Simulation summary

GaAlCo₆ in P4/mmm, #123, 1/1 superlattice by MACE-MPA-0 (machine-learned potential) -> average volume per atom 12 A^3/atom
BiInNiCo in Pmn2₁, #31 by r²SCAN -> average volume per atom 18 A^3/atom